Compound & Symmetry & Method & Energy of formation [eV/atom] \\
\hline
MoTi₂Te₂S₄ & R3̄m & r2SCAN+rVV10 & -1.10 \\